{"formula": "Ho2NiSn6", "sg": "Cmmm", "xc": "DFT-r2SCAN", "remark": "4f levels left out", "computed VBM–CBM gap [eV]": 0.0}
{"formula": "Bi12RuO20", "sg": "I23", "xc": "DFT-HSE06", "computed VBM–CBM gap [eV]": 2.1}
{"formula": "Ti3WC4", "sg": "C2/m", "xc": "DFT-r2SCAN", "computed VBM–CBM gap [eV]": 0.0}
{"formula": "Sr2CuPaO6", "sg": "P2_1/c", "xc": "DFT-r2SCAN", "computed VBM–CBM gap [eV]": 1.1}